Crystal & Space group & Functional & Remark & Mixing energy relative to In$_3$AlN$_4$ and In$_3$GaN$_4$ in the C2/m structure [meV per atom] \\
\hline
In$_6$AlGaN$_8$ & Cm, no. 8 & PBE & doubtful: it includes the strain energy of another functional's geometry & 0.647 \\